DFT results

Task: estimate the r2SCAN+SOC result for a Mo₃Ti₂(11-20) slab in #166 (11.0 Å slab).
Answer: density of states within about 0.2 eV of the Fermi energy 1.005 states/eV per atom

Q: What does r2SCAN+rVV10 give for InFeF3 in Pm-3m?
A: The density of states within about 0.4 eV of the Fermi energy is 0.673 states/eV per atom, the spin polarization near the Fermi level is -99.88 % and the largest atomic spin magnetic moment is 3.614 μ_B.

Task: estimate the mBEEF result for an Ag₂Ba(11-20) slab in #191 (14.4 Å slab).
Answer: work function Φ 2.94 eV

Task: estimate the WC result for FeMn₂Ge in #216 (remark: doubtful: it includes the strain energy of another functional's geometry).
Answer: E_form -0.13 eV per atom

Task: estimate the r2SCAN-L result for the neutral scandium self-interstitial in HfSc₃Mg₂ in #123 (supercell of 24 atoms).
Answer: density of states within about 0.4 eV of the Fermi energy 1.108 states/eV per atom

Task: estimate the DFT-PBEsol result for a neutral missing strontium atom (next to 4 Ag and 3 Ga) in GaAgSr₂ in #11 (supercell of 32 atoms).
Answer: density of states within about 0.4 eV of the Fermi energy 0.755 states/eV per atom

Q: What does DFT (LDA) give for tellurium substituting for phosphorus (site 2 of 5) in SbP₅ in #8 (1 of 30 replaced)?
A: The calculated E_LUMO − E_HOMO is 0.000 eV.

Q: What does EAM (force field) give for Al₃Ag₇ in #2?
A: The bulk modulus B is 99 GPa.

Q: What does DFT (LDA) give for a neutral lithium-on-copper antisite in Cu₂LiKCl₄ in #23 (supercell of 32 atoms)?
A: The calculated largest eigenvalue gap in the neighborhood of the Fermi level is 2.205 eV and the calculated E_LUMO − E_HOMO is 2.205 eV.

Task: estimate the DFT-r2SCAN result for MnNaRb₂H₆ in #164.
Answer: cell volume per atom 17.5 A^3/atom

Task: estimate the DFT-HSE06 result for antimony substituting for tellurium (site 3 of 6) in Zn₃Cd₄SeTe₆ in #160 (1 of 18 replaced) (remark: doubtful).
Answer: calculated largest eigenvalue gap in the neighborhood of the Fermi level 0.935 eV

Task: estimate the DFT-HSE06 result for Pb₂Na₂S₃ in #12.
Answer: E_form -0.82 eV per atom

Q: What does r2SCAN+SOC give for an Y₃C₂(11-20) slab in #166 (3.6 Å slab)?
A: The E_surf is 1.22 J/m^2.

Task: estimate the DFT-PBEsol result for Zn₂AgSc in #216.
Answer: density of states within about 0.2 eV of the Fermi energy 0.409 states/eV per atom, mean carrier speed at the Fermi energy 5.880 10⁵ m/s, VRH shear modulus G 28.78 GPa, Hill Young's modulus E_H 78.65 GPa, C11 113.4 GPa and C12 90.37 GPa

Task: estimate the BLYP result for iridium substituting for cobalt in Al₄AgNiCo₂ in #12 (1 of 8 replaced) (remark: doubtful: it includes the strain energy of another functional's geometry).
Answer: substitution energy -0.79 eV

Q: What does DFT-r2SCAN give for an AlLaO₃(001) slab in #15 (11.3 Å slab)?
A: The average nearest-neighbor distance is 1.872 Å, the separation of the film's two opposite outermost atomic planes is 10.16 Å and the min. internuclear distance is 1.743 Å.

Q: What does PET-OMat-S (machine-learned potential) give for the (100) surface of Zr2Co2Sn in P4/mbm (10.6 Å film)?
A: The E_surf is 1.48 J/m^2.

Q: What does DFT-HSE06 give for the (010) surface of Sc5Se4S in Immm (8.0 Å film)?
A: The work function Φ is 2.78 eV.

Task: estimate the BEEF-vdW result for phosphorus substituting for sulfur in La₆SbTe₃S₂ in #12 (1 of 6 replaced) (remark: doubtful: it includes the strain energy of another functional's geometry).
Answer: substitution energy 0.81 eV

Task: estimate the DFT-r2SCAN result for boron substituting for silicon (site 1 of 2) in InCuSi₂O₆ in #146 (1 of 8 replaced).
Answer: net spin magnetization integrated over the cell 1 μ_B and largest atomic spin magnetic moment 0.332 μ_B

Task: estimate the DFT-r2SCAN result for the (010) surface of AgCdInSe3 in Cm (10.7 Å film).
Answer: E_vac − E_VBM 5.71 eV

Task: estimate the r2SCAN0 result for Cd2HgSeTe2 in P3m1.
Answer: calculated largest eigenvalue gap in the neighborhood of the Fermi level 1.374 eV and calculated E_LUMO − E_HOMO 1.374 eV

Task: estimate the DFT-PBEsol result for a SnCoHf₂(100) slab in #11 (10.9 Å slab).
Answer: E_surf 1.43 J/m^2

Q: What does PET-OMAD-S (machine-learned potential) give for Rh₂RuZr₃ in #164?
A: The VRH shear modulus G is 30.41 GPa, the Hill Young's modulus E_H is 86.17 GPa, the C11 is 225.7 GPa, the C12 is 152.0 GPa, the C13 is 140.3 GPa and the C33 is 237.7 GPa.